r2SCAN predicts that In1 Na5 S4 [P21/m, #11] has an average phonon frequency of the Na atoms of 157 cm^-1, an average phonon frequency of the In atoms of 128 cm^-1 and an average phonon frequency of the S atoms of 202 cm^-1.